DFT results

Calculations on the Ti4NiMg3O12 (10-11) surface [R-3] with r2SCAN meta-GGA yield a surface energy per unit area of 1.34 J m-2. With HSE06 hybrid DFT, we obtain for Ag3SbSe4 [I-42m] a calculated direct band gap of 0.51 eV and a calculated fundamental gap including spin–orbit effects of 0.42 eV. Calculations on the CdI2-type MgCl2 (0001) surface with r2SCAN+rVV10 yield a valence band maximum below the vacuum level of 8.46 eV. With r2SCAN meta-GGA, we obtain for SrBaGeSi3 [Pnma] a shear modulus of 24 GPa and an elastic modulus of 60 GPa.